Simulation summary

atomic oxygen on the Ta(110) surface by r2SCAN (our DFT code) => E_ads(O) at 1/4 ML -5.38 eV, E_ads(O) from 1/4 to 1/2 ML -5.13 eV, differential O adsorption energy from 1/2 to 1 ML -4.21 eV, ν_⊥(O) at 1/4 ML 495 cm⁻¹
oxygen on +8%-strained Ti_ML/Ir(111) by r2SCAN (our DFT code, free layers: 2, layers: 4) => E_ads(O) at 1/4 ML -7.16 eV, ν_⊥(O) at 1/4 ML 463 cm⁻¹
oxygen on a monolayer of Ni on Cu(111) by BEEF-vdW (Quantum ESPRESSO, free layers: 2, k points: 12, layers: 4) => E_ads(O) at 1/4 ML -2.58 eV, E_ads(O) from 1/4 to 1/2 ML -1.53 eV, differential O adsorption energy from 1/2 to 1 ML -0.14 eV, change in work function at a coverage of 1/4 monolayer 0.69 eV
O on Co(0001) under +1% strain by r2SCAN (our DFT code, four layers) => E_ads(O) at 1/4 ML -2.80 eV, E_ads(O) from 1/4 to 1/2 ML -2.00 eV, change in work function at a coverage of 1/4 monolayer 0.51 eV, ν_⊥(O) at 1/4 ML 504 cm⁻¹
oxygen on a monolayer of Rh on Ir on Rh(111) at -2.5% strain by HSE06 (our DFT code) => E_ads(O) at 1/4 ML -1.83 eV, E_ads(O) from 1/4 to 1/2 ML -1.22 eV, differential O adsorption energy from 1/2 to 1 ML -0.0226 eV, change in work function at a coverage of 1/4 monolayer 1.14 eV
atomic oxygen on the Ti(0001) surface by r2SCAN (our DFT code) => E_ads(O) at 1/4 ML -6.39 eV, change in work function at a coverage of 1/4 monolayer -0.18 eV
oxygen adlayer on an Os(0001) slab at +4% strain with the second metal layer replaced by Ag by PET-MAD (a learned potential) => E_ads(O) at 1/4 ML -5.20 eV, E_ads(O) from 1/4 to 1/2 ML -3.78 eV, differential O adsorption energy from 1/2 to 1 ML -3.02 eV, ν_⊥(O) at 1/4 ML 428 cm⁻¹
O on Ag(111) under +1.5% strain by PET-MAD (a learned potential) => E_ads(O) at 1/4 ML -1.52 eV, E_ads(O) from 1/4 to 1/2 ML -0.314 eV, differential O adsorption energy from 1/2 to 1 ML 1.02 eV, ν_⊥(O) at 1/4 ML 352 cm⁻¹
oxygen on Ni(111) at +4% strain by RPA (VASP, free layers: 2, k points: 12, layers: 4) => E_ads(O) at 1/4 ML -2.49 eV, E_ads(O) from 1/4 to 1/2 ML -1.48 eV
O adsorbed on the Ta/W/Ta(110) sandwich structure by PET-MAD (a learned potential) => E_ads(O) at 1/4 ML -6.07 eV, E_ads(O) from 1/4 to 1/2 ML -5.77 eV, differential O adsorption energy from 1/2 to 1 ML -5.03 eV, ν_⊥(O) at 1/4 ML 517 cm⁻¹
oxygen on Tc(0001) at -1.5% strain by r2SCAN (our DFT code, four layers) => E_ads(O) at 1/4 ML -3.66 eV, E_ads(O) from 1/4 to 1/2 ML -3.43 eV, differential O adsorption energy from 1/2 to 1 ML -2.87 eV, change in work function at a coverage of 1/4 monolayer 0.34 eV, ν_⊥(O) at 1/4 ML 538 cm⁻¹
adsorbed oxygen on a single-layer Fe skin on Co(0001) by BEEF-vdW (Quantum ESPRESSO) => E_ads(O) at 1/4 ML -3.23 eV, E_ads(O) from 1/4 to 1/2 ML -2.18 eV, differential O adsorption energy from 1/2 to 1 ML -1.41 eV, change in work function at a coverage of 1/4 monolayer 0.51 eV, ν_⊥(O) at 1/4 ML 508 cm⁻¹